Computed values

crystal; symmetry; functional; remark; ΔE_mix vs. Fm-3m Li3Sb and Fm-3m Li3As [meV per atom]
tetragonal ordered Li3Sb0.5As0.5; No. 123; PET-OMat-S+D3(BJ) (machine-learned potential); -; 12.68
Li12SbAs3; Pm-3m; HSE06; doubtful: it includes the strain energy of another functional's geometry; 12.19